DFT results

Calculations on (cyclopentadienyl)tris(dimethylamido)hafnium adsorbed on chlorinated monoclinic HfO2(-111), with 2.3 terminal Cl and 6.9 bridging Cl per nm² (1.31 nm² cell) with transition-state theory on r2SCAN+rVV10 (remark: not checked against measurements; includes the strain of a crowded layer) yield an Arrhenius activation energy of molecular desorption at 250 °C of 0.63 eV, a log10 of the attempt frequency for molecular desorption in s⁻¹ at 250 °C of 18.9, a log10(k_des/s⁻¹) for molecular desorption at 150 °C of 11.4 and a log10(k_des/s⁻¹) for molecular desorption at 250 °C of 12.9.

With transition-state theory on optB88-vdW//r2SCAN+rVV10, we obtain for H2O adsorbed on a full inhibitor layer of methanesulfonic acid (bound by MeSO3H → CH3SO3* + ½ H2; 5.7 per nm²) on bare Ru(0001) (1.57 nm² cell) (remark: r2SCAN+rVV10 missed its lab check on layers' densities and losses; the reference surface relaxed to a lower form) an Arrhenius activation energy of molecular desorption at 250 °C of 0.40 eV, a log10(k_des/s⁻¹) for molecular desorption at 150 °C of 9.9, a log10(k_des/s⁻¹) for molecular desorption at 250 °C of 10.9, a log10(k_des/s⁻¹) for molecular desorption at 350 °C of 11.5 and a log10(k_des/s⁻¹) for molecular desorption at 450 °C of 11.9.

Calculations on tris(methylcyclopentadienyl)yttrium adsorbed on a full inhibitor layer of (dimethylamino)trimethylsilane (bound by SiMe3(NMe2) + H* → SiC3H9* + C2H7N; 2.8 per nm²), less one molecule per cell, on amorphous SiO2 with 4.1×10¹⁴ OH/cm² (surface cell area 1.45 nm²) with transition-state theory on HSE06-D3(BJ)//r2SCAN+rVV10 (remark: not checked against measurements; one patch of a glass that a learned potential made; the slab has a lower form; with estimated vibrations) yield an Arrhenius activation energy of molecular desorption at 250 °C of 0.91 eV, a log10(k_des/s⁻¹) for molecular desorption at 150 °C of 7.3, a log10(k_des/s⁻¹) for molecular desorption at 250 °C of 9.4 and a log10(k_des/s⁻¹) for molecular desorption at 350 °C of 10.8.

With transition-state theory on rev-vdW-DF2//r2SCAN+rVV10, we obtain for HfCl4 adsorbed on a full inhibitor layer of FC6H4NH2 (bound by FC6H4NH2 → C6H5NF* + ½ H2; 2.7 per nm²), less one molecule per cell, on bare W(110) (1.48 nm² cell) (remark: not checked against measurements; with estimated vibrations) an Arrhenius activation energy of molecular desorption at 250 °C of 1.57 eV, a log10(k_des/s⁻¹) for molecular desorption at 150 °C of -0.4, a log10(k_des/s⁻¹) for molecular desorption at 250 °C of 3.2 and a log10(k_des/s⁻¹) for molecular desorption at 350 °C of 5.6.